DFT results

YMgNiAl3 (space group Cmcm) by r²SCAN => average volume per atom 18 Å3/atom
RbKSe3 (space group Cmc21) by r²SCAN => average volume per atom 33 Å3/atom